Simulation summary

formula & space group & functional & result \\
\hline
Cs$_{2}$WSe$_{4}$ & Pnma & r2SCAN+rVV10 & b-axis hole effective mass 0.88 m0; hole mass parallel to the c-axis 1.7 m0; hole effective mass along the a axis 7.4 m0 \\
Sr$_{2}$Sc$_{2}$O$_{5}$ & C2/m & r²SCAN & effective mass of holes at 4° to the c-axis 0.73 m0; b-axis hole effective mass 3.9 m0; m$_{h}$* (4° from a*) 7.6 m0 \\
BiRuO$_{4}$ & Cmcm & r²SCAN & hole effective mass along the a axis 1.5 m0; b-axis hole effective mass 6.4 m0; hole mass parallel to the c-axis 6.5 m0 \\
Li$_{2}$PbThTe$_{4}$ & P2/m & r2SCAN+rVV10 & b-axis hole effective mass 0.35 m0; m$_{h}$* at 5° from [101] 0.38 m0; m$_{h}$* at 8° from [10−1] 3.2 m0 \\
RbPbLaBr6 & P-31c & r2SCAN+rVV10 & basal-plane hole effective mass 12 m0; hole mass parallel to the c-axis 10 m0 \\
CsKZnSn & P2$_{1}$/m & r²SCAN & b-axis hole effective mass 0.69 m0; m$_{h}$* at 5° from [10−1] 0.78 m0; m$_{h}$* at 7° from [101] 1.3 m0 \\
Cu$_{3}$NbTe$_{2}$S$_{2}$ & Cmm2 & r²SCAN & hole effective mass along the a axis 0.38 m0; hole mass parallel to the c-axis 0.71 m0; b-axis hole effective mass 0.79 m0 \\
K$_{2}$SrHgCl$_{6}$ & R3 & r2SCAN+rVV10 & basal-plane hole effective mass 3.5 m0; hole mass parallel to the c-axis 2.8 m0 \\
NH$_{4}$(H$_{3}$PO$_{4}$)(H$_{2}$PO$_{4}$) & P2$_{1}$/c & r2SCAN+rVV10 & b-axis hole effective mass 20 m0 \\
Na$_{5}$LiCl$_{6}$ & C2/m & r²SCAN & m$_{h}$* at 13° from [101] 2.7 m0; m$_{h}$* at 13° from [10−1] 3.0 m0; b-axis hole effective mass 3.3 m0 \\
Sr$_{2}$LaTaN$_{4}$ & Pmn2$_{1}$ & r²SCAN & hole effective mass along the a axis 1.1 m0; hole mass parallel to the c-axis 2.6 m0; b-axis hole effective mass 42 m0 \\
hexagonal Y2O2S & P-3m1 & r²SCAN & basal-plane hole effective mass 0.80 m0; hole mass parallel to the c-axis 6.6 m0 \\
Rb2Hg2IrO6 & P-1 & r²SCAN & hole effective mass at 10° from the b axis 3.3 m0; effective mass of holes at 24° to the c-axis 8.2 m0; m$_{h}$* (5° from a*) 40 m0 \\
Li$_{2}$IrAgH$_{6}$ & P-3m1 & r²SCAN & basal-plane hole effective mass 1.2 m0; hole mass parallel to the c-axis 0.68 m0 \\
C9H15N9OZn & Cc & r2SCAN+rVV10 & m$_{h}$* at 16° from [101] 22 m0; m$_{h}$* at 8° from [10−1] 36 m0 \\
Ba$_{4}$Bi$_{3}$SbO$_{12}$ & C2/m & r²SCAN & m$_{h}$* at 3° from [10−1] 3.4 m0; effective mass of holes in the plane normal to that direction 0.55 m0 \\